Relaxed structures from a DFT study of an α-In2Se3-type monolayer of AlGaSe2Te (Se-Al-Te-Ga-Se from the bottom)

They can include metastable forms, forms that only their symmetry keeps from distorting, and reference structures, such as a clean host or a free molecule. Many lattices were held, and may come from another functional.

A free-standing sheet (1 Al, 1 Ga, 2 Se and 1 Te atoms), relaxed in r2SCAN+rVV10 with the lattice free:
5
Lattice="3.339 -1.9278 0 3.339 1.9278 0 0 0 21" pbc="T T F"
Se 0 0 7.193
Al 2.226 0 8.267
Te 2.226 0 10.792
Ga 4.452 0 12.595
Se 0 0 13.807

A free-standing sheet (1 Al, 1 Ga, 2 Se and 1 Te atoms), relaxed in r2SCAN+rVV10:
5
Lattice="3.339 -1.9278 0 3.339 1.9278 0 0 0 21" pbc="T T F"
Se 5.342 0 7.369
Al 0.89 0 8.517
Te 3.116 0 10.466
Ga 5.342 0 12.486
Se 0.89 0 13.663

A free-standing sheet (1 Al, 1 Ga, 2 Se and 1 Te atoms), relaxed in r2SCAN+rVV10:
5
Lattice="3.339 -1.9278 0 3.339 1.9278 0 0 0 21" pbc="T T F"
Se 1.698 0.915 7.254
Al 3.955 0.862 8.403
Te 2.375 -0.258 10.31
Ga 2.671 -0.771 12.806
Se 4.883 -0.747 13.912

A free-standing sheet (1 Al, 1 Ga, 2 Se and 1 Te atoms), relaxed in r2SCAN+rVV10:
5
Lattice="3.339 -1.9278 0 3.339 1.9278 0 0 0 21" pbc="T T F"
Se 4.897 0.771 7.228
Al 3.784 -1.157 8.41
Te 2.671 0.771 10.144
Ga 2.671 0.771 12.678
Se 4.898 0.771 13.784

A free-standing sheet (1 Al, 1 Ga, 2 Se and 1 Te atoms), relaxed in r2SCAN+rVV10:
5
Lattice="3.339 -1.9278 0 3.339 1.9278 0 0 0 21" pbc="T T F"
Se 5.348 0 7.368
Al 0.894 0 8.502
Te 2.724 0 10.467
Ga 5.578 0 12.485
Se 1.037 0 13.677

A free-standing sheet (1 Al, 1 Ga, 2 Se and 1 Te atoms), relaxed in r2SCAN+rVV10:
5
Lattice="3.339 -1.9278 0 3.339 1.9278 0 0 0 21" pbc="T T F"
Se 2.671 0 7.202
Al 4.897 0 8.269
Te 4.897 0 10.788
Ga 2.671 0 12.594
Se 0.445 0 13.802

A free-standing sheet (1 Al, 1 Ga, 2 Se and 1 Te atoms), relaxed in r2SCAN+rVV10 with the lattice free:
5
Lattice="3.2616 -1.8831 0 3.2616 1.8831 0 0 0 21" pbc="T T F"
Se 5.219 0 7.325
Al 0.87 0 8.505
Te 3.044 0 10.468
Ga 5.219 0 12.496
Se 0.87 0 13.705

A free-standing sheet (1 Al, 1 Ga, 2 Se and 1 Te atoms), relaxed in r2SCAN+rVV10 with the lattice free:
5
Lattice="3.3116 -1.9118 0 3.3348 1.9521 0 0 0 21" pbc="T T F"
Se 1.692 -0.9 7.213
Al 3.946 -0.819 8.362
Te 2.341 0.228 10.282
Ga 2.663 0.796 12.766
Se 4.866 0.789 13.878

A free-standing sheet (1 Al, 1 Ga, 2 Se and 1 Te atoms), relaxed in r2SCAN+rVV10 with the lattice free:
5
Lattice="3.3287 -1.8866 0 3.3287 1.8866 0 0 0 21" pbc="T T F"
Se 5.302 0 7.35
Al 0.855 0 8.509
Te 2.727 0 10.458
Ga 5.589 0 12.492
Se 1.061 0 13.691

A free-standing sheet (1 Al, 1 Ga, 2 Se and 1 Te atoms), relaxed in r2SCAN+rVV10 with the lattice free:
5
Lattice="3.3428 -1.93 0 3.3428 1.93 0 0 0 21" pbc="T T F"
Se 2.674 0 7.204
Al 4.903 0 8.269
Te 4.903 0 10.789
Ga 2.674 0 12.593
Se 0.446 0 13.8

A free-standing sheet (1 Al, 1 Ga, 2 Se and 1 Te atoms), relaxed in r2SCAN+rVV10 with the lattice free:
5
Lattice="3.3299 -1.9225 0 3.3299 1.9225 0 0 0 21" pbc="T T F"
Se 4.884 0.769 7.244
Al 3.774 -1.154 8.428
Te 2.664 0.769 10.165
Ga 2.664 0.769 12.699
Se 4.884 0.769 13.809

A free-standing sheet (1 Al, 1 Ga, 2 Se and 1 Te atoms), relaxed in r2SCAN+rVV10 while held at one point of the path of reversal:
5
Lattice="3.339 -1.9278 0 3.339 1.9278 0 0 0 21" pbc="T T F"
Se 5.342 0 7.365
Al 0.89 0 8.509
Te 3.116 0 10.496
Ga 5.342 0 12.475
Se 0.89 0 13.656

A free-standing sheet (1 Al, 1 Ga, 2 Se and 1 Te atoms), relaxed in r2SCAN+rVV10 while held at one point of the path of reversal:
5
Lattice="3.339 -1.9278 0 3.339 1.9278 0 0 0 21" pbc="T T F"
Se 5.467 0.019 7.332
Al 1.047 -0.049 8.49
Te 2.957 0.41 10.46
Ga 5.262 -0.196 12.529
Se 0.849 -0.184 13.688

A free-standing sheet (1 Al, 1 Ga, 2 Se and 1 Te atoms), relaxed in r2SCAN+rVV10 while held at one point of the path of reversal:
5
Lattice="3.339 -1.9278 0 3.339 1.9278 0 0 0 21" pbc="T T F"
Se 2.604 -1.194 7.141
Al 1.473 0.762 8.222
Te 2.425 0.152 10.489
Ga 5.091 -0.807 12.764
Se 3.989 1.087 13.885

A free-standing sheet (1 Al, 1 Ga, 2 Se and 1 Te atoms), relaxed in r2SCAN with the lattice free:
5
Lattice="3.3525 -1.9356 0 3.3525 1.9356 0 0 0 21" pbc="T T F"
Se 0 0 7.235
Al 2.235 0 8.302
Te 2.235 0 10.83
Ga 4.47 0 12.635
Se 0 0 13.843

A free-standing sheet (1 Al, 1 Ga, 2 Se and 1 Te atoms), relaxed in r2SCAN:
5
Lattice="3.3525 -1.9356 0 3.3525 1.9356 0 0 0 21" pbc="T T F"
Se 5.364 0 7.37
Al 0.894 0 8.512
Te 3.129 0 10.463
Ga 5.364 0 12.491
Se 0.894 0 13.663

A free-standing sheet (1 Al, 1 Ga, 2 Se and 1 Te atoms), relaxed in r2SCAN:
5
Lattice="3.3525 -1.9356 0 3.3525 1.9356 0 0 0 21" pbc="T T F"
Se 1.714 0.907 7.253
Al 3.981 0.851 8.399
Te 2.393 -0.27 10.305
Ga 2.667 -0.755 12.812
Se 4.889 -0.733 13.912

A free-standing sheet (1 Al, 1 Ga, 2 Se and 1 Te atoms), relaxed in r2SCAN:
5
Lattice="3.3525 -1.9356 0 3.3525 1.9356 0 0 0 21" pbc="T T F"
Se 4.916 0.775 7.231
Al 3.798 -1.161 8.408
Te 2.682 0.774 10.141
Ga 2.684 0.774 12.681
Se 4.919 0.774 13.782

A free-standing sheet (1 Al, 1 Ga, 2 Se and 1 Te atoms), relaxed in r2SCAN:
5
Lattice="3.3525 -1.9356 0 3.3525 1.9356 0 0 0 21" pbc="T T F"
Se 5.386 0 7.366
Al 0.914 0 8.493
Te 2.721 0 10.47
Ga 5.593 0 12.492
Se 1.031 0 13.68

A free-standing sheet (1 Al, 1 Ga, 2 Se and 1 Te atoms), relaxed in r2SCAN:
5
Lattice="3.3525 -1.9356 0 3.3525 1.9356 0 0 0 21" pbc="T T F"
Se 2.682 0 7.204
Al 4.917 0 8.265
Te 4.917 0 10.787
Ga 2.682 0 12.595
Se 0.447 0 13.799

A free-standing sheet (1 Al, 1 Ga, 2 Se and 1 Te atoms), relaxed in r2SCAN with the lattice free:
5
Lattice="3.2728 -1.8896 0 3.2728 1.8896 0 0 0 21" pbc="T T F"
Se 5.237 0 7.326
Al 0.873 0 8.501
Te 3.055 0 10.466
Ga 5.237 0 12.501
Se 0.873 0 13.706

A free-standing sheet (1 Al, 1 Ga, 2 Se and 1 Te atoms), relaxed in r2SCAN with the lattice free:
5
Lattice="3.3218 -1.9181 0 3.3489 1.9644 0 0 0 21" pbc="T T F"
Se 1.701 -0.889 7.213
Al 3.966 -0.802 8.358
Te 2.351 0.236 10.279
Ga 2.668 0.784 12.772
Se 4.88 0.78 13.878

A free-standing sheet (1 Al, 1 Ga, 2 Se and 1 Te atoms), relaxed in r2SCAN with the lattice free:
5
Lattice="3.3419 -1.8933 0 3.3419 1.8933 0 0 0 21" pbc="T T F"
Se 5.33 0 7.349
Al 0.866 0 8.502
Te 2.727 0 10.458
Ga 5.611 0 12.497
Se 1.061 0 13.694

A free-standing sheet (1 Al, 1 Ga, 2 Se and 1 Te atoms), relaxed in r2SCAN with the lattice free:
5
Lattice="3.3563 -1.9378 0 3.3563 1.9378 0 0 0 21" pbc="T T F"
Se 2.685 0 7.206
Al 4.923 0 8.266
Te 4.923 0 10.787
Ga 2.685 0 12.595
Se 0.448 0 13.797

A free-standing sheet (1 Al, 1 Ga, 2 Se and 1 Te atoms), relaxed in r2SCAN with the lattice free:
5
Lattice="3.3431 -1.9301 0 3.3431 1.9301 0 0 0 21" pbc="T T F"
Se 4.903 0.772 7.248
Al 3.789 -1.158 8.428
Te 2.674 0.772 10.163
Ga 2.674 0.772 12.702
Se 4.903 0.772 13.808

A free-standing sheet (1 Al, 1 Ga, 2 Se and 1 Te atoms), relaxed in r2SCAN while held at one point of the path of reversal:
5
Lattice="3.3525 -1.9356 0 3.3525 1.9356 0 0 0 21" pbc="T T F"
Se 5.364 0 7.365
Al 0.894 0 8.503
Te 3.129 0 10.496
Ga 5.364 0 12.48
Se 0.894 0 13.656

A free-standing sheet (1 Al, 1 Ga, 2 Se and 1 Te atoms), relaxed in r2SCAN while held at one point of the path of reversal:
5
Lattice="3.3525 -1.9356 0 3.3525 1.9356 0 0 0 21" pbc="T T F"
Se 5.504 0.032 7.326
Al 1.061 -0.044 8.48
Te 2.94 0.421 10.457
Ga 5.287 -0.209 12.544
Se 0.852 -0.2 13.694

A free-standing sheet (1 Al, 1 Ga, 2 Se and 1 Te atoms), relaxed in r2SCAN while held at one point of the path of reversal:
5
Lattice="3.3525 -1.9356 0 3.3525 1.9356 0 0 0 21" pbc="T T F"
Se 2.653 -1.147 7.129
Al 1.518 0.818 8.203
Te 2.4 0.161 10.483
Ga 5.088 -0.868 12.786
Se 3.985 1.036 13.899

A free-standing sheet (1 Al, 1 Ga, 2 Se and 1 Te atoms), relaxed in PBEsol with the lattice free:
5
Lattice="3.3041 -1.9076 0 3.3041 1.9076 0 0 0 21" pbc="T T F"
Se 0 0 7.168
Al 2.203 0 8.277
Te 2.203 0 10.82
Ga 4.405 0 12.684
Se 0 0 13.895

A free-standing sheet (1 Al, 1 Ga, 2 Se and 1 Te atoms), relaxed in PBEsol:
5
Lattice="3.3041 -1.9076 0 3.3041 1.9076 0 0 0 21" pbc="T T F"
Se 5.287 0 7.358
Al 0.881 0 8.534
Te 3.084 0 10.468
Ga 5.287 0 12.471
Se 0.881 0 13.669

A free-standing sheet (1 Al, 1 Ga, 2 Se and 1 Te atoms), relaxed in PBEsol:
5
Lattice="3.3041 -1.9076 0 3.3041 1.9076 0 0 0 21" pbc="T T F"
Se 4.847 0.762 7.208
Al 3.745 -1.147 8.411
Te 2.643 0.762 10.134
Ga 2.643 0.766 12.672
Se 4.846 0.765 13.805

A free-standing sheet (1 Al, 1 Ga, 2 Se and 1 Te atoms), relaxed in PBEsol:
5
Lattice="3.3041 -1.9076 0 3.3041 1.9076 0 0 0 21" pbc="T T F"
Se 5.277 0 7.355
Al 0.868 0 8.524
Te 2.767 0 10.466
Ga 5.486 0 12.478
Se 1.021 0 13.677

A free-standing sheet (1 Al, 1 Ga, 2 Se and 1 Te atoms), relaxed in PBEsol:
5
Lattice="3.3041 -1.9076 0 3.3041 1.9076 0 0 0 21" pbc="T T F"
Se 2.643 0 7.146
Al 4.846 0 8.249
Te 4.846 0 10.785
Ga 2.643 0 12.649
Se 0.441 0 13.858

A free-standing sheet (1 Al, 1 Ga, 2 Se and 1 Te atoms), relaxed in PBEsol with the lattice free:
5
Lattice="3.2443 -1.8731 0 3.2443 1.8731 0 0 0 21" pbc="T T F"
Se 5.191 0 7.312
Al 0.865 0 8.514
Te 3.028 0 10.469
Ga 5.191 0 12.492
Se 0.865 0 13.713

A free-standing sheet (1 Al, 1 Ga, 2 Se and 1 Te atoms), relaxed in PBEsol with the lattice free:
5
Lattice="3.2717 -1.8705 0 3.2717 1.8705 0 0 0 21" pbc="T T F"
Se 5.216 0 7.316
Al 0.852 0 8.513
Te 2.842 0 10.461
Ga 5.378 0 12.497
Se 0.979 0 13.713

A free-standing sheet (1 Al, 1 Ga, 2 Se and 1 Te atoms), relaxed in PBEsol with the lattice free:
5
Lattice="3.3055 -1.9084 0 3.3055 1.9084 0 0 0 21" pbc="T T F"
Se 2.644 0 7.146
Al 4.848 0 8.25
Te 4.848 0 10.785
Ga 2.644 0 12.648
Se 0.441 0 13.858

A free-standing sheet (1 Al, 1 Ga, 2 Se and 1 Te atoms), relaxed in PBEsol with the lattice free:
5
Lattice="3.3215 -1.9177 0 3.3215 1.9177 0 0 0 21" pbc="T T F"
Se 4.872 0.767 7.233
Al 3.764 -1.151 8.431
Te 2.657 0.767 10.148
Ga 2.657 0.767 12.688
Se 4.872 0.767 13.812

A free-standing sheet (1 Al, 1 Ga, 2 Se and 1 Te atoms), relaxed in PBEsol while held at one point of the path of reversal:
5
Lattice="3.3041 -1.9076 0 3.3041 1.9076 0 0 0 21" pbc="T T F"
Se 5.287 0 7.353
Al 0.881 0 8.527
Te 3.084 0 10.498
Ga 5.287 0 12.461
Se 0.881 0 13.661

A free-standing sheet (1 Al, 1 Ga, 2 Se and 1 Te atoms), relaxed in PBEsol while held at one point of the path of reversal:
5
Lattice="3.3041 -1.9076 0 3.3041 1.9076 0 0 0 21" pbc="T T F"
Se 5.381 0.005 7.341
Al 0.999 -0.038 8.52
Te 2.98 0.329 10.463
Ga 5.215 -0.153 12.495
Se 0.844 -0.143 13.682

A free-standing sheet (1 Al, 1 Ga, 2 Se and 1 Te atoms), relaxed in PBEsol while held at one point of the path of reversal:
5
Lattice="3.3041 -1.9076 0 3.3041 1.9076 0 0 0 21" pbc="T T F"
Se 4.767 -0.727 7.26
Al 3.66 1.183 8.463
Te 2.602 -0.74 10.192
Ga 2.745 -0.812 12.728
Se 4.949 -0.812 13.857

A free-standing sheet (1 Al, 1 Ga, 2 Se and 1 Te atoms), relaxed in LDA with the lattice free:
5
Lattice="3.2783 -1.8927 0 3.2783 1.8927 0 0 0 21" pbc="T T F"
Se 0 0 7.189
Al 2.186 0 8.29
Te 2.186 0 10.821
Ga 4.371 0 12.671
Se 0 0 13.873

A free-standing sheet (1 Al, 1 Ga, 2 Se and 1 Te atoms), relaxed in LDA:
5
Lattice="3.2783 -1.8927 0 3.2783 1.8927 0 0 0 21" pbc="T T F"
Se 5.245 0 7.373
Al 0.874 0 8.541
Te 3.06 0 10.472
Ga 5.245 0 12.464
Se 0.874 0 13.651

A free-standing sheet (1 Al, 1 Ga, 2 Se and 1 Te atoms), relaxed in LDA:
5
Lattice="3.2783 -1.8927 0 3.2783 1.8927 0 0 0 21" pbc="T T F"
Se 4.808 0.753 7.23
Al 3.714 -1.141 8.425
Te 2.622 0.755 10.144
Ga 2.624 0.763 12.664
Se 4.809 0.763 13.783

A free-standing sheet (1 Al, 1 Ga, 2 Se and 1 Te atoms), relaxed in LDA:
5
Lattice="3.2783 -1.8927 0 3.2783 1.8927 0 0 0 21" pbc="T T F"
Se 5.236 0 7.374
Al 0.862 0 8.535
Te 2.749 0 10.47
Ga 5.439 0 12.465
Se 1.012 0 13.655

A free-standing sheet (1 Al, 1 Ga, 2 Se and 1 Te atoms), relaxed in LDA:
5
Lattice="3.2783 -1.8927 0 3.2783 1.8927 0 0 0 21" pbc="T T F"
Se 2.623 0 7.168
Al 4.808 0 8.264
Te 4.808 0 10.785
Ga 2.623 0 12.636
Se 0.437 0 13.836

A free-standing sheet (1 Al, 1 Ga, 2 Se and 1 Te atoms), relaxed in LDA with the lattice free:
5
Lattice="3.2219 -1.8602 0 3.2219 1.8602 0 0 0 21" pbc="T T F"
Se 5.155 0 7.333
Al 0.859 0 8.527
Te 3.007 0 10.473
Ga 5.155 0 12.478
Se 0.859 0 13.689

A free-standing sheet (1 Al, 1 Ga, 2 Se and 1 Te atoms), relaxed in LDA with the lattice free:
5
Lattice="3.2264 -1.8573 0 3.2307 1.8655 0 0 0 21" pbc="T T F"
Se 5.144 0.044 7.318
Al 0.848 0.023 8.511
Te 2.917 0.172 10.456
Ga 5.231 -0.107 12.507
Se 0.926 -0.113 13.708

A free-standing sheet (1 Al, 1 Ga, 2 Se and 1 Te atoms), relaxed in LDA with the lattice free:
5
Lattice="3.2483 -1.8575 0 3.2483 1.8575 0 0 0 21" pbc="T T F"
Se 5.18 0 7.338
Al 0.847 0 8.525
Te 2.824 0 10.465
Ga 5.338 0 12.484
Se 0.971 0 13.689

A free-standing sheet (1 Al, 1 Ga, 2 Se and 1 Te atoms), relaxed in LDA with the lattice free:
5
Lattice="3.2801 -1.8937 0 3.2801 1.8937 0 0 0 21" pbc="T T F"
Se 2.624 0 7.169
Al 4.811 0 8.264
Te 4.811 0 10.786
Ga 2.624 0 12.635
Se 0.437 0 13.836

A free-standing sheet (1 Al, 1 Ga, 2 Se and 1 Te atoms), relaxed in LDA with the lattice free:
5
Lattice="3.2954 -1.9026 0 3.2954 1.9026 0 0 0 21" pbc="T T F"
Se 4.833 0.761 7.251
Al 3.735 -1.142 8.441
Te 2.636 0.761 10.155
Ga 2.636 0.761 12.677
Se 4.833 0.761 13.787

A free-standing sheet (1 Al, 1 Ga, 2 Se and 1 Te atoms), relaxed in LDA while held at one point of the path of reversal:
5
Lattice="3.2783 -1.8927 0 3.2783 1.8927 0 0 0 21" pbc="T T F"
Se 5.245 0 7.368
Al 0.874 0 8.535
Te 3.06 0 10.498
Ga 5.245 0 12.455
Se 0.874 0 13.644

A free-standing sheet (1 Al, 1 Ga, 2 Se and 1 Te atoms), relaxed in LDA while held at one point of the path of reversal:
5
Lattice="3.2783 -1.8927 0 3.2783 1.8927 0 0 0 21" pbc="T T F"
Se 5.303 -0.034 7.362
Al 0.935 -0.069 8.528
Te 2.829 0.167 10.478
Ga 5.315 -0.026 12.475
Se 0.917 -0.039 13.658

A free-standing sheet (1 Al, 1 Ga, 2 Se and 1 Te atoms), relaxed in LDA while held at one point of the path of reversal:
5
Lattice="3.2783 -1.8927 0 3.2783 1.8927 0 0 0 21" pbc="T T F"
Se 4.727 -0.724 7.278
Al 3.629 1.171 8.473
Te 2.584 -0.736 10.199
Ga 2.725 -0.802 12.717
Se 4.912 -0.802 13.832

A free-standing sheet (1 Al, 1 Ga, 2 Se and 1 Te atoms), loosely relaxed in r2SCAN+rVV10:
5
Lattice="3.339 -1.9278 0 3.339 1.9278 0 0 0 21" pbc="T T F"
Se 1.731 -0.772 7.227
Al 3.956 -0.772 8.405
Te 2.84 1.154 10.141
Ga 2.852 1.156 12.672
Se 3.965 -0.772 13.773

A free-standing sheet (2 Al, 2 Ga, 4 Se and 2 Te atoms), loosely relaxed in r2SCAN+rVV10:
10
Lattice="3.339 -1.9278 0 6.678 3.8556 0 0 0 21" pbc="T T F"
Se 3.842 0.232 7.209
Se 7.181 2.16 7.209
Al 6.103 0.17 8.36
Al 9.442 2.097 8.36
Te 4.5 -0.916 10.277
Te 7.84 1.011 10.277
Ga 1.586 0.25 12.683
Ga 4.925 2.178 12.683
Se 6.031 0.265 13.783
Se 9.37 2.193 13.783
